Calculated properties

compound & space group & system & theory & remark & result \\
\hline
calcium cadmium vanadium oxide (CaCdVO$_{4}$) & Cm, #8 & - & DFT-r2SCAN & - & largest atomic spin magnetic moment 0.858 μB \\
indium manganese vanadium chloride (InMnVCl$_{6}$) & P312, #149 & - & DFT-PBEsol & - & volume per atom 25.6 Å³/atom \\
RbLiTeI6 & P312 & - & PBEsol+D3 & doubtful: it relaxed to a cell whose proportions differ from the given one's by over 8% & Debye temperature from elastic constants 80.13 K \\
vanadium cobalt sulfide (VCo$_{3}$S$_{4}$) & P$\bar{4}$3m, #215 & fixed VCo$_{3}$Se$_{4}$ cell & PET-OMat-S (machine-learned potential) & - & lowest Γ-point phonon frequency excluding acoustic modes (imaginary reported as negative) 98.66 cm⁻¹ \\
ZrS$_{2}$ (zirconium disulphide) & R$\bar{3}$m, #166 & +2% (0001) biaxial strain & r2SCAN+D3(BJ) & - & theoretical direct gap E$_{g}$,dir 1.681 eV \\
Bi1 F5 O1 Rb2 & I4mm, #107 & - & DFT-HSE06 & without LO-TO splitting & ω$_{max}$(Γ) 700 cm⁻¹ \\
TiNbGaAl intermetallic & Pmmm, #47 & - & DFT-HSE06 & - & E$_{form}$ -0.46 eV atom⁻¹ \\
Hf2 S1 Se1 & Imma, #74 & - & PET-OMat-S (machine-learned potential) & - & G$_{H}$ 45.79 GPa; E$_{Hill}$ 109.4 GPa; ν (Hill average) 0.194; longitudinal wave velocity of the polycrystalline aggregate 3.439 km s⁻¹; transverse acoustic velocity v$_{T}$ in polycrystalline form 2.119 km s⁻¹; Debye temperature from elastic constants 260.6 K \\